Calculated properties

Sc2TiPt9 (P4/mmm), neutral Pt vacancy (site 3 of 4), 24-atom cell, from the pure elements / LDA (remark: doubtful: it includes the strain energy of another functional's geometry) / formation energy: 2.86 eV
Ba2AuO2Cl (R-3m), neutral Ba vacancy, 42-atom cell, from the pure elements / HSE06 (remark: doubtful: it includes the strain energy of another functional's geometry) / formation energy: 7.95 eV
LiNbO3-type NiTiO$_{3}$, Cu substituting for Ni, 1/8 substitution / r2SCAN (remark: not the ground state; doubtful) / net spin moment of the cell: 13 μB / largest spin moment on one atom: 1.649 μB
ScNi$_{2}$B$_{2}$C(1 0 0) (No. 139), 10.0 Å thick layer / HSE06 / work function: 4.30 eV
Ga$_{5}$Al$_{2}$Sb$_{7}$ (No. 119), Te substituting for Sb (site 4 of 4), 1/14 substitution / N12 (remark: doubtful: it includes the strain energy of another functional's geometry) / substitution energy: 0.33 eV
Fe$_{3}$Co$_{2}$Ni$_{3}$(1 1 0) (No. 99), 3.4 Å thick layer / r2SCAN / density of states within about 0.2 eV of the Fermi level: 0.878 states/eV per atom / spin polarisation near the Fermi level: -63.46 % / largest spin moment on one atom: 3.245 μB
Cd$_{3}$Zn$_{3}$S$_{2}$Te$_{4}$ (No. 6) / r2SCAN / mean electron effective mass: 0.12 m_e
KCrS2 (R3m), neutral O interstitial, 28-atom cell / HSE06 / calculated widest gap near the Fermi level: 2.469 eV / calculated gap between filled and empty levels: 2.469 eV / net spin moment of the cell: 21 μB / largest spin moment on one atom: 3.037 μB
Zr$_{2}$BTe (No. 194), neutral B-site vacancy, 32-atom cell, chemical potentials of the pure elements / HSE06 (remark: doubtful: it includes the strain energy of another functional's geometry) / formation energy: 1.95 eV
RhZn$_{2}$Ga (No. 11) / r2SCAN / density of states within about 0.2 eV of the Fermi level: 0.353 states/eV per atom
CsAg$_{3}$F$_{6}$ (No. 1), Hg substituting for Ag (site 1 of 3), 1/9 substitution / SOGGA (remark: doubtful: the moment doesn't fit the electron count, so bands are partly filled on this k-mesh) / net spin moment of the cell: 0.556 μB / largest spin moment on one atom: 0.147 μB
Mg$_{2}$Zn$_{3}$CdSe$_{4}$Te$_{2}$ (No. 8) / MACE-MPA-0 (machine-learned potential) / formation energy: -0.79 eV/atom
β-Mg$_{2}$SiO$_{4}$, B substituting for Si, 1/4 substitution / WC / net spin moment of the cell: 1 μB / largest spin moment on one atom: 0.619 μB
TiNbC (No. 166), neutral Ti antisite on the Nb site, 24-atom cell, chemical potentials of the pure elements / PBEsol / formation energy: -0.24 eV
CuAl$_{2}$O$_{4}$ (No. 141), Cd substituting for Cu, 1/4 substitution / PBEsol / substitution energy: -1.14 eV
Ta$_{2}$O$_{5}$ (No. 59), Ge substituting for O (site 1 of 3), with 2.5% germanium / r2SCAN+D3(BJ) (remark: doubtful: the cell isn't fully relaxed) / calculated widest gap near the Fermi level: 1.097 eV / calculated gap between filled and empty levels: 0.814 eV; vs experimental value: undoped Ta2O5 (phase not stated): band gap = 4.2 eV (300 K)
CsH(10-10) (No. 194), 14.9 Å thick layer / SCAN (remark: doubtful: it includes the strain energy of another functional's geometry) / surface energy: 0.19 J/m2
VNi8 (I4/mmm) / MEAM (force field) / volume: 11.4 Å³/atom
Sn$_{2}$Ge$_{3}$S$_{2}$Se$_{3}$(0 1 0) (No. 8), 4.0 Å thick layer / PBEsol / ionization energy: 4.88 eV
Sr$_{6}$Se$_{2}$Te$_{3}$S (No. 8) / HSE06 / mean distance from Te to its 6 nearest neighbours: 3.293 Å / mean distance from S to its 6 nearest neighbours: 3.129 Å
Ge$_{5}$Si$_{3}$ (No. 6), Mn substituting for Si (site 2 of 3), 1/24 substitution / HSE06 / calculated widest gap near the Fermi level: 0.308 eV / largest spin moment on one atom: 4.179 μB
Ca$_{2}$MgPd$_{2}$(1 0 0) (No. 71), 10.8 Å thick layer / PBEsol / surface energy: 1.01 J/m2
Ag$_{7}$Cu$_{3}$(1 1 0) (No. 123), 8.1 Å thick layer / HSE06 / density of states within about 0.2 eV of the Fermi level: 0.200 states/eV per atom
Sc$_{4}$PdAg$_{3}$ (No. 123), neutral Sc-site vacancy (8-fold site), 32-atom cell, chemical potentials of the pure elements / r2SCAN+D3(BJ) / formation energy: 2.18 eV